DFT results

We ran optB88-vdW on tetragonal IrInO₄ [I4₁md] and found that its electronic density of states near the Fermi level (within about 0.4 eV) is 0.554 states/eV per atom.
When a neutral Ag-on-Ca antisite (20-fold site) in Ca3Ag7Zn2 [C2/m] (36-atom cell) is calculated with r²SCAN, the electronic density of states near the Fermi level (within about 0.4 eV) is 0.433 states/eV per atom.
We ran HSE06 on Ti4MoC4N [R-3m] and found that its electronic density of states near the Fermi level (within about 0.4 eV) is 0.253 states/eV per atom.
When a selenium atom occupying a tellurium lattice site (Se(Te)) in 1T-hafnium ditelluride [P3̄m1] (1 of 18 replaced) is calculated with rev-vdW-DF2, the electronic density of states near the Fermi level (within about 0.4 eV) is 0.247 states/eV per atom.
When a bismuth atom occupying a tin lattice site (Bi(Sn)) (site 4 of 5) in monoclinic Sn₇Ge₂Si₇ [P2] (1 of 14 replaced) is calculated with HSE06, the electronic density of states near the Fermi level (within about 0.4 eV) is 0.163 states/eV per atom.
When a gallium atom occupying a zinc lattice site (Ga(Zn)) (site 2 of 3) in orthorhombic Sr₂Au₃Zn₄Al [C222] (1 of 12 replaced) is calculated with PBEsol, the electronic density of states near the Fermi level (within about 0.4 eV) is 0.445 states/eV per atom.
When a neutral copper monovacancy (V(Cu)) in hexagonal NbPtCu [P6̄m2] (supercell of 36 atoms) is calculated with r2SCAN+SOC, the electronic density of states near the Fermi level (within about 0.4 eV) is 0.595 states/eV per atom.
When a neutral lanthanum monovacancy (V(La)) (next to 4 Al and 4 Mg) in trigonal MgLa₃Al₂ [P3̄m1] (supercell of 48 atoms) is calculated with HSE06, the electronic density of states near the Fermi level (within about 0.4 eV) is 0.586 states/eV per atom.
We ran PBEsol on an iron atom occupying a copper lattice site (Fe(Cu)) in rhombohedral Ba₂RhCu₂ [R3̄m] (1 of 14 replaced) and found that its electronic density of states near the Fermi level (within about 0.4 eV) is 0.843 states/eV per atom, its spin polarization near EF is -6.74 %, its net spin magnetisation per cell is 1.963 μB and its maximum site-projected spin moment is 2.278 μB.
We ran r2SCAN+SOC on orthorhombic Ag₁₀Au₂AlSn₃ [Pmm2] (well-separated dopants) (remark: doubtful) and found that its electronic density of states near the Fermi level (within about 0.4 eV) is 0.265 states/eV per atom.
When orthorhombic CuZnAs [Cmc2₁] is calculated with r²SCAN, the electronic density of states near the Fermi level (within about 0.4 eV) is 0.072 states/eV per atom.
When monoclinic Ag₆Zn₆Sn [C2/m] is calculated with HSE12, the electronic density of states near the Fermi level (within about 0.4 eV) is 0.207 states/eV per atom.
We ran r2SCAN+rVV10+SOC on a lead atom occupying an iridium lattice site (Pb(Ir)) in cubic Cr₃Ir [Pm3̄n] (1 of 8 replaced) and found that its electronic density of states near the Fermi level (within about 0.4 eV) is 1.190 states/eV per atom.
When an indium atom occupying a germanium lattice site (In(Ge)) in tetragonal Mg₂Co₂Ge [P4/mbm] (25% In doping) is calculated with PBEsol, the electronic density of states near the Fermi level (within about 0.4 eV) is 0.637 states/eV per atom, the net spin magnetisation per cell is 0.000 μB and the maximum site-projected spin moment is 0.000 μB.
When a neutral Au-on-Ba antisite in Ba2Au5As3 [P-4m2] (30-atom cell) is calculated with PBEsol, the electronic density of states near the Fermi level (within about 0.4 eV) is 0.296 states/eV per atom.
When Zr substituting for Hf (site 1 of 2) in Hf3FePt12 [P4/mmm] (1 in 6) is calculated with PBEsol, the electronic density of states near the Fermi level (within about 0.4 eV) is 0.504 states/eV per atom, the spin polarization near EF is -29.31 %, the net spin magnetisation per cell is 9.724 μB and the maximum site-projected spin moment is 3.474 μB.
We ran PBEsol on a neutral interstitial hydrogen atom (Hᵢ) in orthorhombic Fe₃Co₇Pd₂ [Pmmm] (supercell of 36 atoms) and found that its electronic density of states near the Fermi level (within about 0.4 eV) is 0.954 states/eV per atom, its spin polarization near EF is -50.59 % and its net spin magnetisation per cell is 60.21 μB.
When tetragonal ZrVAg₂Ga₄ [P4mm] is calculated with HSE06 (remark: doubtful: the cells may be in different spin or electronic states, so their differences needn't come from the stated change), the electronic density of states near the Fermi level (within about 0.4 eV) is 0.407 states/eV per atom.
We ran PBEsol on the neutral copper self-interstitial (Cuᵢ) in monoclinic Au₈CuGe₂ [C2/m] (supercell of 33 atoms) (remark: doubtful: the cells may differ in a second way, such as a distortion that only some of them made, so their differences needn't come from the stated change) and found that its electronic density of states near the Fermi level (within about 0.4 eV) is 0.311 states/eV per atom.
When Ti substituting for Sn in CoSn2 [I4/mcm] (1 in 16) is calculated with HSEsol, the electronic density of states near the Fermi level (within about 0.4 eV) is 0.330 states/eV per atom.
We ran optB86b-vdW on D022 niobium trialuminide [I4/mmm] and found that its electronic density of states near the Fermi level (within about 0.4 eV) is 0.170 states/eV per atom.
When a gallium atom occupying a tin lattice site (Ga(Sn)) (next to 6 S) in triclinic NbSn₂S₅Se [P1] (1 of 8 replaced) is calculated with HSE03, the electronic density of states near the Fermi level (within about 0.4 eV) is 0.171 states/eV per atom.
When TiAgAuGa [P4/nmm] is calculated with r²SCAN, the electronic density of states near the Fermi level (within about 0.4 eV) is 0.510 states/eV per atom, the spin polarization near EF is 12.47 %, the maximum site-projected spin moment is 0.980 μB and the mixing enthalpy with respect to P4/mmm TiAu₂Ga and P4/mmm TiAg₂Ga is -18.58 meV per atom.
We ran mBEEF on monoclinic Pd₄Cu₃InSn [Cm] and found that its electronic density of states near the Fermi level (within about 0.4 eV) is 0.328 states/eV per atom.
When a lithium atom occupying a palladium lattice site (Li(Pd)) (next to 4 Mo and 8 Pd) in tetragonal MgMoPd₆ [P4/mmm] (1 of 24 replaced) is calculated with PBEsol, the electronic density of states near the Fermi level (within about 0.4 eV) is 0.570 states/eV per atom.
When Y substituting for La in LaRhSi2 [C2/c] (1 in 8) is calculated with PBEsol, the electronic density of states near the Fermi level (within about 0.4 eV) is 0.539 states/eV per atom.
When an aluminum atom occupying a silicon lattice site (Al(Si)) in tetragonal iron disilicide (1 of 36 replaced) is calculated with LDA, the electronic density of states near the Fermi level (within about 0.4 eV) is 0.393 states/eV per atom.
When a neutral scandium monovacancy (V(Sc)) (11-fold site) in rhombohedral Sc₄RhNi₂ [R3̄m] (supercell of 28 atoms) is calculated with r²SCAN, the electronic density of states near the Fermi level (within about 0.4 eV) is 0.619 states/eV per atom.
When an iron atom occupying a rhodium lattice site (Fe(Rh)) in cubic V₇Rh [Im3̄m] (1 of 4 replaced) is calculated with r2SCAN+rVV10, the electronic density of states near the Fermi level (within about 0.4 eV) is 1.182 states/eV per atom.
When a neutral molybdenum monovacancy (V(Mo)) (site 1 of 3) in monoclinic Mo₃Re₂S₁₀ [Cm] (supercell of 30 atoms) is calculated with optB86b-vdW (remark: doubtful: the average over energy may be far from the value at the Fermi level itself, and can even change the other way), the electronic density of states near the Fermi level (within about 0.4 eV) is 0.287 states/eV per atom.
When a cobalt atom occupying a rhodium lattice site (Co(Rh)) in tetragonal TiRhAl₅ [P4/mmm] (1 of 4 replaced) is calculated with r²SCAN, the electronic density of states near the Fermi level (within about 0.4 eV) is 0.368 states/eV per atom.
When a tantalum atom occupying a niobium lattice site (Ta(Nb)) (next to 6 Nb, 5 Si and 4 Ti) in orthorhombic Ti₅Nb₅Si₆ [Amm2] (1 of 10 replaced) is calculated with HSE06, the electronic density of states near the Fermi level (within about 0.4 eV) is 0.538 states/eV per atom.